Within PBE0-D3(BJ), the gas-phase reaction AlH(CH3)I → Al(CH3) + HI (remark: the same calculation in ωB97M-V missed its lab check) is found to have a reaction enthalpy at 298 K of 263.9 kJ/mol and a reaction entropy at 298 K and 1 bar of 112 J/(mol K).
Within PBE0-D3(BJ), the gas-phase reaction GaMe2(tBu) → GaHMe2 + Me2C=CH2 (remark: not checked against measurements) is found to have a reaction enthalpy at 298 K of 90.2 kJ/mol and a reaction entropy at 298 K and 1 bar of 152 J/(mol K).
the vapor-phase ligand metathesis of MoCl4 with Zn(C2H5)2 giving Mo(C2H5)Cl3 and Zn(C2H5)Cl was studied in r2SCAN-D4//ωB97X-D3(BJ) (remark: not checked against measurements), where its reaction enthalpy at 298 K equals -63.2 kJ/mol.
Within PW6B95-D3(BJ)//ωB97X-D3(BJ), the gas-phase protolysis TaF5 + H2O2 → Ta(OOH)F4 + HF (remark: the same calculation in ωB97M-V missed its lab check on transition metals' reaction enthalpies) is found to have a reaction enthalpy at 298 K of 14.6 kJ/mol.
the gas-phase reaction Nb(OMe)5 + H2O → Nb(OH)(OMe)4 + MeOH was studied in ωB97M-V//PBE0-D3(BJ) (remark: not checked against measurements), where its reaction enthalpy at 298 K equals 5.4 kJ/mol, its Gibbs energy of reaction at 298 K and 1 bar equals 3 kJ/mol, its Gibbs energy of reaction at 500 K and 1 bar equals 0.0 kJ/mol and its Gibbs energy of reaction at 700 K and 1 bar equals -3 kJ/mol.
Within PBE0-D3(BJ)//ωB97X-D3(BJ), the gas-phase protolysis Pt(CH2CHCH2)2 + HCOOH → Pt(CH2CHCH2)(HCOO) + CH3CHCH2 (remark: the same calculation in ωB97M-V missed its lab check on transition metals' reaction enthalpies) is found to have a reaction enthalpy at 298 K of 4.5 kJ/mol.
Within PBE0-D3(BJ), the gas-phase reaction Sb(NiPr2)3 → Sb(NHiPr)(NiPr2)2 + propene (remark: not checked against measurements) is found to have a reaction enthalpy at 298 K of 53.7 kJ/mol and a reaction entropy at 298 K and 1 bar of 206 J/(mol K).
the gas-phase addition pathway from MoOF4 + HCl to Mo(OH)ClF4 was studied in CCSD(T)//ωB97X-D3(BJ) (remark: not checked against measurements), where its reaction enthalpy at 298 K equals 83.8 kJ/mol.
the gas-phase reaction In(OiPr)3 + H2O → In(OH)(OiPr)2 + iPrOH was studied in r2SCAN-D4//PBE0-D3(BJ) (remark: not checked against measurements), where its reaction enthalpy at 298 K equals 7.6 kJ/mol.
Within ωB97M(2)//PBE0-D3(BJ), the gas-phase reaction SiH2(NEt2)2 + H2O → SiH(NEt2)2(OH) + H2 is found to have a reaction enthalpy at 298 K of -101.5 kJ/mol.
the gas-phase reaction HfCl3(NEt2) → HfCl3(NHEt) + C2H4 was studied in PBE0-D3(BJ) (remark: not checked against measurements), where its reaction enthalpy at 298 K equals 94.5 kJ/mol and its reaction entropy at 298 K and 1 bar equals 171 J/(mol K).
Within r2SCAN-D4//PBE0-D3(BJ), the gas-phase reaction Zr(N(CH3)2)4 → Zr(N(CH3)2)3 + N(CH3)2 (remark: not checked against measurements) is found to have a reaction enthalpy at 298 K of 339.1 kJ/mol.